{"compound": "Rb3ClIBr", "space_group": "Imm2", "method": "r2SCAN", "orientationally averaged electronic relative permittivity εr,∞": 2.446, "polarization-averaged long-wavelength refractive index": 1.564}
{"compound": "CaMg2Se3", "space_group": "Immm, #71", "method": "PBEsol", "orientationally averaged electronic relative permittivity εr,∞": 6.476, "polarization-averaged long-wavelength refractive index": 2.545}
{"compound": "RbNaTiO3", "space_group": "Cmcm, #63", "method": "PBEsol", "orientationally averaged electronic relative permittivity εr,∞": 3.417, "polarization-averaged long-wavelength refractive index": 1.849}
{"compound": "Ga2SeTe2", "space_group": "Imm2", "system": "+2% biaxial strain in the (001) plane", "method": "PBEsol", "remark": "doubtful", "orientationally averaged electronic relative permittivity εr,∞": 10.37, "polarization-averaged long-wavelength refractive index": 3.219}